DFT results

We ran DFT-r2SCAN on TlTaO3 [P4mm] and found that its shear modulus is 33 GPa and its modulus of elasticity in tension is 85 GPa.
We ran DFT-r2SCAN on HfZrRe4 [P-3m1] and found that its ΔE$_f$ is -0.43 eV per atom.
We ran DFT-PBE on YbWO$_4$ [No. 141] and found that its ΔE$_f$ is -2.59 eV per atom.
We ran r²SCANh on BaCa$_4$S$_5$ [No. 12] and found that its volume is 25.1 Å3/atom.
We ran G0W0@r²SCAN on KGaH2 [Cmcm] and found that its smallest direct energy gap from single-shot GW with r²SCAN orbitals and eigenvalues is 2.29 eV and its smallest vertical gap minus band gap by single-shot GW on r2SCAN orbitals is 0.00 eV.
When LaBiIrO6 [P-1] is calculated with DFT-r2SCAN, the energy of the FM state above the lowest magnetic order (collinear or noncollinear) is 183 meV per magnetic atom.
When Li$_4$Ca$_5$C$_2$ [No. 139] is calculated with r²SCAN+rVV10, the volume is 24.4 Å3/atom.
When RbTlTeBr$_6$ [No. 216] is calculated with r²SCAN+rVV10, the net spin moment is 0.00 μ_B/atom.
When MnCu$_4$P$_2$ [No. 136] is calculated with r²SCAN+rVV10, the crystal density is 6.66 g/cm^3, the ΔE vs. competing phases is 56 meV atom⁻¹, the energy of cohesion is 4.03 eV per atom and the DOS(E$_F$) is 0.14 per eV per atom.
We ran DFT-HSE06 on NaCaBi [No. 62] and found that its computed smallest direct gap is 0.82 eV.
When Cs3TaTe4 [I-43m] is calculated with DFT-PBE, the volume is 50.7 Å3/atom.
We ran DFT-r2SCAN on LaPtCu [P63/mmc] and found that its crystal density is 10.22 g/cm^3, its ΔE vs. competing phases is 36 meV atom⁻¹, its energy of cohesion is 5.31 eV per atom and its DOS(E$_F$) is 0.59 per eV per atom.